Simulation summary

Q: What does r²SCAN molecular dynamics give for the recoil ejection of Hf from the surface of hydroxylated monoclinic HfO2(-111), with 2.3 terminal OH and 2.3 bridging OH per nm², then modified (OH replaced by Cl: 3.1 per nm²) (kick along the outward normal to the Hf atom, which has 5 Hf-O and 2 Hf-Cl bonds to the surface and lies 1.83 Å below the highest atom, 1.31 nm² cell at 0 K, one trajectory after a recoil of 20.13 eV, the departing fragment being the kicked atoms with any ligands that hung on them, less any that have broken away)?
A: The drag-back force on the escaping fragment at 11.8 fs is 6.66 eV/Å, the drag-back force on the escaping fragment at 23.8 fs is 8.14 eV/Å, the drag-back force on the escaping fragment at 37.3 fs is 7.12 eV/Å, the drag-back force on the escaping fragment at 53.8 fs is 7.10 eV/Å, the drag-back force on the escaping fragment at 74.8 fs is 5.96 eV/Å and the drag-back force on the escaping fragment at 104.8 fs is 5.87 eV/Å.

Task: estimate the r²SCAN molecular dynamics result for the recoil ejection of Zn from the surface of amorphous InGaZnO$_4$ with surface OH, after rearrangement (kick along the outward normal to the Zn atom, which has 4 Zn-O bonds to the surface and lies 1.66 Å below the highest atom, 1.16 nm² cell at 0 K, one trajectory after a recoil of 14.99 eV, the departing fragment being the kicked atoms with any ligands that hung on them, less any that have broken away) (remark: a learned potential made the glass).
Answer: drag-back force on the escaping fragment at 8.13 fs 2.91 eV/Å, drag-back force on the escaping fragment at 16.71 fs 3.14 eV/Å, drag-back force on the escaping fragment at 24.19 fs 3.57 eV/Å, drag-back force on the escaping fragment at 33.19 fs 4.04 eV/Å, drag-back force on the escaping fragment at 43.69 fs 4.36 eV/Å and drag-back force on the escaping fragment at 55.69 fs 3.77 eV/Å